compound & symmetry & measured & method & remark & energy of formation [eV per atom] \\
\hline
Mg-Sc-Zr compound Mg3Sc4Zr & P4/mmm & - & HSE06 & doubtful: it includes the strain energy of another functional's geometry & -0.04 \\
scandium tantalate & C2/c & - & r2SCAN+D3(BJ)-ATM & doubtful: it includes the strain energy of another functional's geometry & -3.46 \\
potassium sodium magnesium telluride KNaMgTe2 & I-4m2 & - & PET-OMat-S (machine-learned potential) & - & -0.93 \\
cesium nitrate & R3m & CsNO3 (P31): formation enthalpy -506 kJ/mol, or -1.05 eV/atom (298 K) & rMS-RPBEl & - & -0.87 \\
KCaP & P4/nmm & - & r²SCAN & - & -0.96 \\
beryllium oxide & F-43m & BeO (wurtzite, P63mc): formation enthalpy -608 kJ/mol & r²SCAN & - & -3.01 \\
strontium lead tin telluride SrPb2SnTe4 & P4/mmm & - & MACE-MPA-0 (machine-learned potential) & - & -0.72 \\
palladium aluminum selenide PdAl2Se4 & P-42m & - & LAK & doubtful: it includes the strain energy of another functional's geometry & -0.63 \\
aluminum telluride & I41md & Al2Te3 (phase not stated): formation enthalpy -319 kJ/mol & MS-B86bl & - & -0.48 \\
TiAs2O6Cl2 & P-3 & - & rVV10 & - & -1.64 \\
magnesium scandium zirconium oxide MgSc2ZrO & P4/mmm & - & mBEEF & - & -1.23 \\
In4GaPAs4 & R3m & - & PBEsol & - & -0.21 \\